Calculations on the (111) surface of carbon (C) in Fd-3m (8.2 Å film, hydrogen-capped) with PBEsol yield a calculated band gap of 2.86 eV. In experiments on bulk C (diamond, Fd-3m), the band gap is 5.3 eV (0 K). With PBEsol, we obtain for Ba2Cu2HfS5 in C2/m (remark: without LO-TO splitting) a highest-frequency Γ mode without LO–TO splitting of 342 cm^-1. Calculations on Fe2Gd in Fd-3m with MS-PBEl yield an electronic density of states near the Fermi level (within about 0.4 eV) of 0.960 states/eV per atom, a spin polarization P close to the Fermi level of -44.50 % and a maximum atom-resolved spin moment of 6.663 Bohr magnetons. With PET-MAD-S 1.6+D3(BJ) (machine-learned potential), we obtain for BiFSe2Sr in P4/nmm (remark: doubtful: the cell is unstable against strain in DFT) a VRH shear modulus G of 18.63 GPa, a modulus of elasticity (Hill average) of 49.76 GPa, a c11 of 95.04 GPa, a c12 of 45.88 GPa, a c13 of 34.65 GPa and a c33 of 55.67 GPa. Calculations on ordered Cd0.25Zn0.75S0.25Te0.75 in Pmm2 with HSE06 yield a calculated band gap of 1.88 eV. With PBEsol, we obtain for the (110) surface of CrRhTi2 in P4/mmm (10.6 Å film) a work function Φ of 4.44 eV. Calculations on neutral V_Y (next to 8 Mg and 6 Y) in Mg2ScY3 in P4/mmm (54-atom cell) with r2SCAN (remark: doubtful: the result may have an error that comes from the set-up or the analysis) yield a mean radial displacement of the defect's first coordination shell (positive outward) of -0.056 angstrom. Calculations on neutral V_Si (site 3 of 5) in ordered Sn0.25Si0.75 in P-4m2 (24-atom cell) with PBEsol yield a calculated electronic gap between occupied and empty levels of 0.000 eV. With r2SCAN+SOC, we obtain for Ca2Pd3Sb2 in C2/m an electronic density of states near the Fermi level (within about 0.2 eV) of 0.403 states/eV per atom. Calculations on the (110) surface of LaY3Ag2 in P4/mmm (5.1 Å film) with PBEsol yield a calculated band gap of 0.00 eV. Calculations on BaVF6 in R-3 with HSE06 yield an E_f of -3.56 eV per atom. Calculations on Se substituting for Te (site 2 of 5) in Pt4S3Te5 in P3m1 (1 in 20) with SCAN+rVV10 yield a substitutional energy of 0.02 eV.